Simulation summary

solid Rh(hfac)3, molecular solid, P21/c, 4 f.u. per primitive cell, assumed isostructural with the chromium analogue
functional: rev-vdW-DF2
average Rh-O bond distance: 1.998 Å
shortest F···C contact between neighbouring molecules: 2.98 Å
min. intermol. F-F dist.: 2.74 Å
shortest F···H contact between neighbouring molecules: 2.53 Å
shortest Rh···F contact between neighbouring molecules: 3.97 Å